Li3Ga (Fm-3m), ε_biax = -3.6% in the (110) plane, all other strains zero by HSE06 (remark: without LO-TO splitting) -> maximum zone-center phonon frequency (no LO-TO splitting) 434 cm^-1
D022 TaPd3 (I4/mmm) by PBEsol (remark: without LO-TO splitting) -> maximum zone-center phonon frequency (no LO-TO splitting) 218 cm^-1
TaRhNi4 (F-43m), biaxial ε_∥ = +0.75%, (001) plane by r2SCAN (remark: without LO-TO splitting) -> maximum zone-center phonon frequency (no LO-TO splitting) 426 cm^-1
TiRhAl2 (P-6m2) by r2SCAN (remark: without LO-TO splitting) -> maximum zone-center phonon frequency (no LO-TO splitting) 351 cm^-1